* C2 Si1 Zr4 (No. 63): r²SCAN stiffness matrix element C11 275 GPa, stiffness matrix element C12 127 GPa, stiffness matrix element C13 108 GPa, stiffness matrix element C22 269 GPa, stiffness matrix element C23 112 GPa, stiffness matrix element C33 277 GPa
* Sc2MoMn (P4mm): r²SCAN product of resistivity and electron mean free path along the least favourable axis 42.7 ×10⁻¹⁶ Ω m², spin polarization of the current 18 %